formula, symmetry, case, theory, remark, result
SnHg3S4, I-42m, "(100) surface plane, film thickness 15.0 Å", SG4, doubtful: it includes the strain energy of another functional's geometry, surface energy 0.2 J/m²
Pb3Cd2S5, C2/m, "gallium incorporated on the lead sublattice (site 1 of 2), 1/9 substitution", PET-OMat-S (machine-learned potential), -, substitution energy 0.5 eV
Ni2AgCu5, Pmm2, "(110) surface plane, film thickness 6.2 Å", GAM, -, work function 4.6 eV
NbPd9Ag2, P4/mmm, "neutral palladium on the silver site, 24-atom simulation cell", DFT-PBEsol, -, density of states within about 0.4 eV of the Fermi level 0.894 states/eV per atom
Ti3Sn, Pm-3m, "Bi substituting for Sn, 1 in 8", r²SCAN+SOC, doubtful: it includes the strain energy of another functional's geometry, substitution energy 0.8 eV
TlHSnF6, P1, -, WC, -, calculated widest gap near the Fermi level 3.930 eV; calculated gap between filled and empty levels 3.930 eV
CsNaMgO2, C2/c, -, DFT-HSE06, -, shortest distance between two atoms 1.999 Å
MgLaIr2Ge2, P-3m1, "(10-10) surface, 7.5 Å film", DFT-HSE06, doubtful, density of states within about 0.2 eV of the Fermi level 0.571 states/eV per atom
Mg2Sc2Cu, I4/mmm, "neutral Mg vacancy, 25-atom cell", SCAN+rVV10, "doubtful: the average over energy may be far from the value at the Fermi level itself, and can even change the other way", density of states within about 0.4 eV of the Fermi level 0.766 states/eV per atom
ordered In0.875Ga0.125Sb, Pmm2, "neutral interstitial hydrogen atom, 32-atom supercell, referenced to the pure elements", DFT-PBEsol, doubtful, formation energy 1.0 eV
Ni3GeSi2, -, "(001) thin film, ~8 Å thick ({101} of the parent tetragonal lattice), outermost Ni replaced by Pt", DFT-HSE06, -, work function 4.9 eV
HfZrNb2Si2, I4mm, "Bi substituting for Si (next to 4 Hf, 4 Nb and 1 Zr), 1 in 10", MACE-MPA-0 (machine-learned potential), -, substitution energy 2.1 eV